Calculated properties

TiCl4 adsorbed on bare CoSi2(111), ending in a Si-Co-Si trilayer, coverage 0.91 per nm², intact by vdW-DF2 (remark: at best metastable, as a reacted form is lower in r2SCAN+rVV10) -> shortest bond from adsorbate Ti to surface Co 2.51 Å
Ti(OMe)4 adsorbed on bare Co(0001), coverage 0.68 per nm², intact by vdW-DF2 -> shortest bond from adsorbate Ti to surface Co 2.43 Å